compound, space group, case, theory, remark, substitutional energy [eV]
W3MoO12, P4, "V substituting for W (site 1 of 3), 1 in 6", PBEsol, doubtful, 1.97
Ge3N4, #159, "C incorporated on the N sublattice (C_N) (site 3 of 4), 1 in 16", r2SCAN, -, 2.67
AlTaO4, Cmmm, "W substituting for Ta, 1 in 4", PBEsol, -, 2.81
monoclinic ZrLi2O3, #15, "Zn incorporated on the Li sublattice (Zn_Li) (site 2 of 2), 1 in 12", PET-OMat-S (machine-learned potential), -, 3.37